DFT results

compound, space group, theory, remark, result, observed
TiTaBi2 intermetallic, Cm, r2SCAN+rVV10, -, volume per atom 22.5 Å³/atom, -
EuPtTiTe5, P21/m, r²SCAN, -, volume per atom 29.8 Å³/atom, -
AlMo3O6, R-3, r²SCAN, -, formation energy with respect to competing phases 52 meV atom⁻¹; D(E_F) 0.04 per eV per atom, -
vanadium dioxide, Pmn2_1, r2SCAN+U, not an altermagnet, transport spin polarization for the optimal current direction 0.00 %; maximum altermagnetic splitting ΔE_max 0.00 eV; average altermagnetic (AM) splitting of opposite-spin bands 0.000 eV, -
TcCo2B (technetium cobalt boride), Cmcm, r²SCAN, -, D_calc 9.28 g/cm³; formation energy with respect to competing phases 83 meV atom⁻¹; cohesive energy E_c 5.60 eV/atom; D(E_F) 0.90 per eV per atom, -
Mg4Co4MnAl4Ge3O24, R-3, r²SCAN, -, D_calc 5.09 g/cm³; formation energy with respect to competing phases 70 meV atom⁻¹; cohesive energy E_c 5.36 eV/atom, -
RbGdRuH6 (rubidium gadolinium ruthenium hydride), F-43m, r²SCAN, -, highest magnetic moment on any atom 6.98 μ_B; magnetic polarization J 0.77 T; energy of the lowest non-ferromagnetic order relative to the ferromagnetic state 2 meV per magnetic atom, -
NbVO5 (niobium vanadium oxide), Pnma, r2SCAN+rVV10, -, theoretical VBM–CBM gap 2.31 eV, -
Zn4O2NF, I-4, r²SCAN, -, volume per atom 12.4 Å³/atom, -
Bi2FeTe5 (bismuth iron telluride), Pm, r2SCAN+rVV10, -, formation energy from the elements -0.12 eV/atom, -
Hg2ZnS3 (mercury zinc sulfide), P4_2/mmc, r2SCAN+rVV10, -, formation energy from the elements -0.33 eV/atom, -
Cs2KMoOF5, I4mm, r²SCAN, -, volume per atom 19.3 Å³/atom, -
TiTaFe4Ge2, P4/mmm, r²SCAN, -, formation energy from the elements -0.18 eV/atom, -
cobalt orthosilicate, I-42d, HSE, -, "theoretical smallest direct band-gap energy E_g,dir 4.26 eV; D_calc 4.33 g/cm³; formation energy with respect to competing phases -16 meV atom⁻¹", Co2SiO4 (Pnma): density 4.68 g/cm³
BeGe2P2, P21, r2SCAN+rVV10, -, magnetization M 0.00 Bohr magnetons per atom, -
TiNb2O6 (titanium niobium oxide), P4_2/mnm, r2SCAN+U+rVV10, -, D_calc 5.28 g/cm³; D(E_F) 0.261 per eV per atom, -